Computed values

According to HSE06, a Gd dopant on a Zn site in MgZn3S4 (I-42m, no. 121) (4d site at (0, 0.5, 0.25)) (remark: further charges may be stable; 4f levels left out) has a (-/+) CTL above the VBM of 3.53 eV and a (-/+) CTL below the CBM of 0.08 eV.
According to r2SCAN, ThCr2Si2-type SrPd2Sb2(001) surface (terminated by half a plane of Sr over Sb) has a vacuum work function of 2.63 eV.
According to HSE06, SrGa2(P2O7)2(112) surface (P-1, no. 2) (terminated by O over half a plane of O and O, from the bulk band edges) has an E_vac − E_CBM of 3.29 eV.
According to HSE06, La2Ti3O9(31-1) surface (C2/m, no. 12) (terminated by La2O3 over Ti3O6, from the bulk band edges) has an ionization energy of 5.44 eV.